r²SCAN run on Mn1 Ni1 Sc6 (Pnma) finished: magnetic moment per atom = 0.00 μB per atom
r2SCAN+rVV10 run on Au1 Mn1 P1 Ti1 (P4/nmm) (remark: the magnetic order is undecided) finished: magnetic moment per atom = 0.00 μB per atom
r²SCAN run on Al2RuO6 (Pbcn) finished: magnetic moment per atom = 0.22 μB per atom
r2SCAN+U run on Ni3 O5 Zr1 (P3) finished: magnetic moment per atom = 0.00 μB per atom
r2SCAN+rVV10 run on Al1 O5 W1 (P-1) finished: magnetic moment per atom = 0.00 μB per atom
r²SCAN run on Zr2WN4 (P21/m) finished: magnetic moment per atom = 0.00 μB per atom
r2SCAN+rVV10 run on Co1 Ni2 P1 (P42/n) (remark: the magnetic order is undecided) finished: magnetic moment per atom = 0.00 μB per atom
r²SCAN run on GaSi3 (P-3m1) finished: magnetic moment per atom = 0.00 μB per atom